Simulation summary

According to PET-OMat-S (machine-learned potential), MgVAs2 (P63/mmc) has a Voigt–Reuss–Hill shear modulus of 38.92 GPa, a Young's modulus (Voigt–Reuss–Hill average) of 99.47 GPa, an elastic constant C11 of 102.8 GPa, an elastic constant C12 of 41.06 GPa, an elastic constant C13 of 64.33 GPa and an elastic constant C33 of 155.9 GPa.
At the PET-OMat-S (machine-learned potential) level, EuSrAg2As2 (P-3m1) shows a Voigt–Reuss–Hill shear modulus of 28.44 GPa, a Young's modulus (Voigt–Reuss–Hill average) of 71.76 GPa, an elastic constant C11 of 111.9 GPa, an elastic constant C12 of 45.23 GPa, an elastic constant C13 of 28.17 GPa and an elastic constant C33 of 57.13 GPa.